Q: What does ωB97M-V//ωB97X-D3(BJ) give for an intermediate of the gas-phase ligand exchange NbH3Cp2 + AlH3 → NbH4Cp + AlH2Cp (singlet, with both the old and the new bonds) (remark: not checked against measurements)?
A: The relative enthalpy at 298 K (vs. separated reactants) is 8.3 kJ/mol.

Task: estimate the PW6B95-D3(BJ)//ωB97X-D3(BJ) result for the reactant complex of the gas-phase oxidative addition MoHCp(CO)2 + CH3OH → MoH2(CH3O)Cp(CO)2 (spin multiplicity 1) (remark: not checked against measurements).
Answer: relative enthalpy at 298 K (vs. separated reactants) -88.1 kJ/mol

Task: estimate the r2SCAN-D4//ωB97X-D3(BJ) result for the reactant complex of the gas-phase reaction Ru(cyclo[CHCHCHCHN])(EtCp) + C6H5OH → Ru(OC6H5)(cyclo[CHCHCHCHN]) + EtCpH (singlet; second reactant: a molecular model of a phenolic hydroxyl; surface modeled: an oxidised carbon mask, or a resist; EtCpH: 1-ethylcyclopentadiene) (remark: not checked against measurements).
Answer: relative enthalpy at 298 K (vs. separated reactants) -51.8 kJ/mol

Task: estimate the r2SCAN-D4//ωB97X-D3(BJ) result for the product complex of the gas-phase protolysis Ir(hfac)(CO)2 + HCl → IrCl(CO)2 + Hhfac (singlet; Hhfac: hexafluoroacetylacetone (enol), hfac: hexafluoroacetylacetonate) (remark: not checked against measurements).
Answer: relative enthalpy at 298 K (vs. separated reactants) -7.4 kJ/mol

Q: What does PBE0-D3(BJ)//ωB97X-D3(BJ) give for the product complex of the gas-phase oxygen transfer Rh(MeCp) + N2O → RhO(MeCp) + N2 (triplet) (remark: not checked against measurements)?
A: The relative enthalpy at 298 K (vs. separated reactants) is -229.1 kJ/mol.

Task: estimate the PW6B95-D3(BJ)//ωB97X-D3(BJ) result for an intermediate of the gas-phase oxidative addition NbHCp2 + SiH4 → NbH2(SiH3)Cp2 (spin triplet, original bonds retained alongside the new ones) (remark: not checked against measurements).
Answer: relative enthalpy at 298 K (vs. separated reactants) 58.8 kJ/mol

Q: What does r2SCAN-D4//ωB97X-D3(BJ) give for an intermediate of the gas-phase protolysis PtH(CH3)(cod) + H2 → PtH2(cod) + CH4 (singlet, whose only reacting bonds are the old Pt-C and the new Pt-H; cod: 1,5-cyclooctadiene) (remark: not checked against measurements)?
A: The relative enthalpy at 298 K (vs. separated reactants) is 30.0 kJ/mol.

Task: estimate the PW6B95-D3(BJ)//ωB97X-D3(BJ) result for the reactant complex of the gas-phase protolysis Hf(N(CH3)2)4 + (CH3)3CNH2 → Hf((CH3)3CNH)(N(CH3)2)3 + HN(CH3)2 (spin multiplicity 1) (remark: not checked against measurements).
Answer: relative enthalpy at 298 K (vs. separated reactants) -54.6 kJ/mol

Task: estimate the PBE0-D3(BJ)//ωB97X-D3(BJ) result for an intermediate of the gas-phase addition MoO2(acac)2 + BH3 → MoH(O)(BH2O)(acac)2 (singlet, with both the old and the new bonds; acac: acetylacetonate) (remark: not checked against measurements).
Answer: relative enthalpy at 298 K (vs. separated reactants) -96.8 kJ/mol

Task: estimate the ωB97M-V//ωB97X-D3(BJ) result for the pre-reaction complex of the gas-phase protonolysis CoCl2 + (CH3)2NNH2 → Co(CH3N(CH3)NH)Cl + HCl (quartet state) (remark: not checked against measurements).
Answer: relative enthalpy at 298 K (vs. separated reactants) -132.8 kJ/mol

Q: What does r2SCAN-D4//ωB97X-D3(BJ) give for the product complex of the gas-phase protolysis Pt(CH3)3Cp + CH3C(O)OH → Pt(CH3C(O)O)(CH3)2Cp + CH4 (singlet) (remark: not checked against measurements)?
A: The relative enthalpy at 298 K (vs. separated reactants) is -32.2 kJ/mol.